Calculated properties

Within GGA-PBEsol, wolframite-type ScTaO4 [P2/c] (+1% uniaxial strain along [100]) is found to have an E(ε) − E(0) of 0.569 meV per atom and a uniaxial stress (tension positive) of 1.600 GPa.
tetragonal GaAl₂P₃ [I-4m2] (under uniaxial strain of -1.2% in the [001] direction) was studied in GGA-PBEsol, where its E(ε) − E(0) equals 0.818 meV per atom and its uniaxial stress (tension positive) equals -1.018 GPa.